Computed values

W(110) slab with a single Sn-for-W substitution at 4.4 Å depth; RPBE on rescaled rev-vdW-DF2 geometries (remark: the same calculation in rev-vdW-DF2 missed its lab check on pure metals); substitution energy referenced to solid α-Sn and solid W 1.91 eV